crystal & symmetry & theory & density [g/cm³] & energy above competing phases [meV/atom] & cohesive energy [eV/atom] \\
\hline
monoclinic RbCu$_{3}$Br$_{4}$ & #3 & r²SCAN & 4.36 & 20 & 2.98 \\